Calculated properties

Ni3Al [Pm-3m], S migration by the interstitial mechanism
functional: PBEsol on rescaled r²SCAN geometries
remark: not checked against measurements; run without spin, though r2SCAN would give the crystal moments
3D migration energy barrier Em without zero-point correction: 1.89 eV
energy barrier to diffusion in 3D with zero-point vibrational energy from r2SCAN: 1.86 eV

PtAl2 [Fm-3m], P migration by the interstitial mechanism, at rest P takes a site of Pt and pushes that atom out
functional: r²SCAN+rVV10 on rescaled r²SCAN geometries
remark: not checked against measurements; the lowest interstitial has a host atom off its site, which may take a high barrier to reach; in the undisturbed crystal it would dissolve less, bind to vacancies much more strongly and perhaps move faster; reaching this path from the most stable site may cost more
3D migration energy barrier Em without zero-point correction: 2.32 eV
energy barrier to diffusion in 3D with zero-point vibrational energy from r2SCAN: 2.32 eV

niobium trialuminide (NbAl₃) [I4/mmm, tetragonal], chlorine diffusing interstitially
functional: r²SCAN+rVV10 on rescaled r²SCAN geometries
remark: not checked against measurements
3D migration energy barrier Em without zero-point correction: 1.13 eV
energy barrier to diffusion in 3D with zero-point vibrational energy from r2SCAN: 1.12 eV

trimolybdenum silicide (Mo₃Si) [Pm3̄n, cubic], boron diffusing interstitially
functional: PBEsol on rescaled r²SCAN geometries
remark: not checked against measurements
3D migration energy barrier Em without zero-point correction: 0.34 eV
energy barrier to diffusion in 3D with zero-point vibrational energy from r2SCAN: 0.30 eV

Ta₅N₆ [P6₃/mcm, hexagonal], carbon diffusing interstitially, at rest C takes a site of N and pushes that atom out
functional: RPBE on rescaled r²SCAN geometries
remark: not checked against measurements; the real crystal is probably full of vacancies, unlike this ideal one
3D migration energy barrier Em without zero-point correction: 3.38 eV
energy barrier to diffusion in 3D with zero-point vibrational energy from r2SCAN: 3.35 eV

tantalum disilicide (TaSi₂) [P6₂22, hexagonal], phosphorus diffusing interstitially, on the way P takes a site of Si and pushes that atom out
functional: RPBE on rescaled r²SCAN geometries
remark: not checked against measurements
3D migration energy barrier Em without zero-point correction: 0.73 eV
energy barrier to diffusion in 3D with zero-point vibrational energy from r2SCAN: 0.71 eV

ditantalum nitride (Ta₂N) [P3̄1m, trigonal], boron diffusing interstitially, at rest B takes a site of N and pushes that atom out
functional: r2SCAN meta-GGA
remark: not checked against measurements; the lowest interstitial has a host atom off its site, which may take a high barrier to reach; in the undisturbed crystal it would dissolve less, bind to vacancies more strongly and perhaps move faster; reaching this path from the most stable site may cost more
3D migration energy barrier Em without zero-point correction: 3.58 eV
ZPE-corrected migration barrier for 3D diffusion: 3.53 eV

titanium disilicide (TiSi₂) [Fddd, orthorhombic], iodine diffusing interstitially, at rest I takes a site of Si and pushes that atom out
functional: RPBE on rescaled r²SCAN geometries
remark: not checked against measurements; the small cell strains the interstitial, raising its energy; the small cell strains the saddle, raising its energy; one hop wasn't confirmed by a DFT saddle, so a barrier may be higher
3D migration energy barrier Em without zero-point correction: 2.92 eV
energy barrier to diffusion in 3D with zero-point vibrational energy from r2SCAN: 2.91 eV